Calculated properties

## YBO<sub>2</sub>Se [Cmc2<sub>1</sub>]
r2SCAN meta-GGA results
remark: signs depend on the cell's orientation
electrons' part of the Pockels coefficient (r51): -0.22 pm/V
electrons' part of the Pockels coefficient (r13): -0.18 pm/V
electrons' part of the Pockels coefficient (r42): -0.26 pm/V
electrons' part of the Pockels coefficient (r33): 0.24 pm/V
electrons' part of the Pockels coefficient (r23): -0.31 pm/V

## Nb<sub>3</sub>SeI<sub>3</sub>Br<sub>4</sub> [P3m1]
r2SCAN+rVV10 results
highest phonon frequency: 325 cm-1
highest longitudinal phonon frequency at gamma: 324 cm-1
mean phonon frequency: 146 cm-1
Debye temperature of the mean phonon frequency: 281 K
widest phonon gap: 34 cm-1
zero point energy: 27.2 meV/atom

## ZnAl2O4 spinel [Fd-3m], at 600 K
r2SCAN meta-GGA results
frequency below which heat is carried (50%): 106 cm-1
frequency below which heat is carried (90%): 333 cm-1

## MnBO<sub>3</sub> [C2/c], calculated at 600 K
r2SCAN+U results
cubic forces at classical thermal displacements percent of harmonic: 19
four phonon percent of heat carrying phonons scattering: 9
tunnelling percent of conductivity: 8

## delafossite AgCrO2 [R-3m], at 300 K
r2SCAN+U results
lattice thermal conductivity: 52 W/(m K)
isotopically pure lattice thermal conductivity: 53 W/(m K)
lattice thermal conductivity in 100 nm grains: 29 W/(m K)
lattice thermal diffusivity: 20 mm²/s
isochoric heat capacity: 2.64 MJ/(m³ K)
heat capacity weighted anharmonic linewidth percent of frequency: 0.59

## RhPSe [P213]
r2SCAN + SOC results
remark: The undoped crystal's own electrons and holes change the coefficient by 10 μV/K or more up to 10¹⁸ per cm³ at 900 K, and the second set's often at heavier doping and lower temperature too. Those values hang on the gap, and on giving electrons and holes the same relaxation time. r2SCAN usually makes a gap too narrow. HSE06 gives these bands a gap of 1.79 eV
undoped conductivity over relaxation time (900 K): 0.011 ×10¹⁸ per Ω m s

## rock-salt YP [Fm-3m], P 2p3/2 core level
HSE06 hybrid DFT results
remark: The crystal has few states at the Fermi level, so the lifted electron may raise that level in the supercell, and the energy with it. In r2SCAN such crystals' lines lay up to 0.8 eV above those with the electron taken out
binding energy from the Fermi level: 127.58 eV

## Tl2AcPu3O12 [R-3m]
r2SCAN meta-GGA results
highest phonon frequency: 821 cm-1
mean phonon frequency: 275 cm-1
Debye temperature of the mean phonon frequency: 527 K
widest phonon gap: 80 cm-1
zero point energy: 51.1 meV/atom
isochoric specific heat at 298 K: 0.239 J/(g K)

## Ba<sub>2</sub>PO<sub>3</sub>N [Pnma], electrons as charge carriers
r2SCAN + SOC results
Seebeck coefficient at 300 K (doping 1e+18 per cm³): -595 μV/K
Seebeck coefficient at 300 K (doping 1e+19 per cm³): -398 μV/K
Seebeck coefficient at 300 K (doping 1e+20 per cm³): -210 μV/K
Seebeck coefficient at 300 K (doping 1e+21 per cm³): -66 μV/K

## magnesium zirconate [R-3], positive charge carriers (holes)
HSE06 + SOC results
highest power factor over relaxation time (300 K): 36 ×10¹⁰ W/(m K² s)
highest power factor over relaxation time (600 K): 36 ×10¹⁰ W/(m K² s)
highest power factor over relaxation time (900 K): 34 ×10¹⁰ W/(m K² s)

## AgCdInSe<sub>3</sub> [Cm], positive charge carriers (holes)
HSE06 + SOC results
Seebeck coefficient at 600 K (doping 1e+18 per cm³): 606 μV/K
Seebeck coefficient at 600 K (doping 1e+19 per cm³): 410 μV/K
Seebeck coefficient at 600 K (doping 1e+20 per cm³): 216 μV/K
Seebeck coefficient at 600 K (doping 1e+21 per cm³): 56 μV/K

## TlCdBr<sub>3</sub> [Pnma]
r2SCAN+rVV10 results
highest phonon frequency: 177 cm-1
highest longitudinal phonon frequency at gamma: 177 cm-1
mean phonon frequency: 85 cm-1
Debye temperature of the mean phonon frequency: 163 K
widest phonon gap: 0 cm-1
zero point energy: 15.8 meV/atom

## Pd<sub>3</sub>V<sub>2</sub>S<sub>8</sub> [P-3m1]
r2SCAN+rVV10 results
energy above hull: 53 meV/atom
cohesive energy: 4.34 eV/atom
density: 3.91 g/cm³

## PbBiO(PO<sub>4</sub>) [P-1]
r2SCAN meta-GGA results
mean phonon frequency (Pb): 72 cm-1
mean phonon frequency (Bi): 107 cm-1
mean phonon frequency (P): 620 cm-1
mean phonon frequency (O): 442 cm-1

## PdBi [P6<sub>3</sub>/mmc]
r2SCAN meta-GGA results
resistivity rise at 300 K: 0.34 % per K
resistivity at 77 K: 2.5 μΩ cm
resistivity of 8nm wire along best of three axes at 300 K: 23 μΩ cm
current weighted mean free path at 300 K: 9.9 nm
Drude lifetime at 300 K: 8.8 fs
electronic thermal conductivity by Wiedemann Franz at 300 K: 66 W/(m K)

## Sr<sub>6</sub>Nb<sub>2</sub>O<sub>11</sub> [P1]
r2SCAN meta-GGA results
largest Pockels coefficient: 1.21 pm/V
largest n3r: 8.88 pm/V
largest n3r over the permittivity along the field: 0.50 pm/V